First-principles data

| Crystal | Space group | Functional | Mean Fr Bader volume [Å^3] | Mean K Bader volume [Å^3] | Mean Cl Bader volume [Å^3] | Mean O Bader volume [Å^3] |
|---|---|---|---|---|---|---|
| rhombohedral FrK(ClO4)2 | R-3m | r2SCAN | 40.3 | 19.6 | 5.4 | 17.2 |